Calculated properties

r²SCAN predicts that BaBr2Cl4 (space group I4/mmm, no. 139) has a high-frequency relative permittivity of 3.57, a lowest optical phonon frequency at Γ of 39 cm⁻¹ and a wavenumber of the highest vibrational mode at the Brillouin zone center with TO–LO splitting of 298 cm⁻¹. r²SCAN predicts that KNaCl2 (space group P4/mmm, no. 123) has a high-frequency relative permittivity of 2.34. r²SCAN predicts that alpha-potassium nitrate (space group Pnma, no. 62) has a high-frequency relative permittivity of 2.08, a min. optical phonon freq. of 57 cm⁻¹, a wavenumber of the highest vibrational mode at the Brillouin zone center with TO–LO splitting of 1478 cm⁻¹ and a reciprocal effective permittivity for polarons (1/ε∞ − 1/ε0) of 0.243. r²SCAN gives SrAlHO2 (space group Ima2, no. 46) a high-frequency relative permittivity of 3.82, a lowest optical phonon frequency at Γ of 106 cm⁻¹, a wavenumber of the highest vibrational mode at the Brillouin zone center with TO–LO splitting of 1175 cm⁻¹ and a mean wavenumber of the polar vibrational modes of 160 cm⁻¹. r²SCAN predicts that TaO(AsO4) (space group P21/c) has a high-frequency relative permittivity of 3.62, a lowest optical phonon frequency at Γ of 45 cm⁻¹, a wavenumber of the highest vibrational mode at the Brillouin zone center with TO–LO splitting of 1061 cm⁻¹ and a mean wavenumber of the polar vibrational modes of 206 cm⁻¹. r²SCAN predicts that Zn2(SeO3)Cl2 (space group P21/c, no. 14) has a high-frequency relative permittivity of 3.08. r²SCAN gives lithium nitrate (space group R-3c, no. 167) a high-frequency relative permittivity of 2.56, a min. optical phonon freq. of 137 cm⁻¹, a wavenumber of the highest vibrational mode at the Brillouin zone center with TO–LO splitting of 1501 cm⁻¹ and a reciprocal effective permittivity for polarons (1/ε∞ − 1/ε0) of 0.244. r²SCAN gives NaLi3(SO4)2 (space group P21, no. 4) a high-frequency relative permittivity of 2.12, a min. optical phonon freq. of 51 cm⁻¹, a wavenumber of the highest vibrational mode at the Brillouin zone center with TO–LO splitting of 1226 cm⁻¹ and a reciprocal effective permittivity for polarons (1/ε∞ − 1/ε0) of 0.265. r²SCAN predicts that InGaI2 (space group Amm2, no. 38) has a high-frequency relative permittivity of 9.24. r²SCAN predicts that B2O3 (space group C2) has a high-frequency relative permittivity of 2.05. r²SCAN predicts that ZnPtS2 (space group P42/mmc, no. 131) has a high-frequency relative permittivity of 8.30, a lowest optical phonon frequency at Γ of 54 cm⁻¹ and a wavenumber of the highest vibrational mode at the Brillouin zone center with TO–LO splitting of 409 cm⁻¹. In experiments on ZrO2 (phase not stated), the electronic permittivity is 4.8 (refractive index squared). r²SCAN predicts that zirconia (space group Pbcm, no. 57) has a high-frequency relative permittivity of 5.22, a lowest optical phonon frequency at Γ of -169 cm⁻¹ and a wavenumber of the highest vibrational mode at the Brillouin zone center with TO–LO splitting of 832 cm⁻¹. r²SCAN predicts that Mo2Se3S (space group P-6m2, no. 187) has a high-frequency relative permittivity of 10.95. HSE predicts that Pb2O(SeO4) (space group C2/m, no. 12) has a high-frequency relative permittivity of 3.77, a lowest optical phonon frequency at Γ of 19 cm⁻¹ and a wavenumber of the highest vibrational mode at the Brillouin zone center with TO–LO splitting of 927 cm⁻¹. r²SCAN predicts that Hf2GeN2I4 (space group Amm2, no. 38) has a high-frequency relative permittivity of 6.35. r²SCAN gives ZnMoTeO6 (space group P21212, no. 18) a high-frequency relative permittivity of 4.57.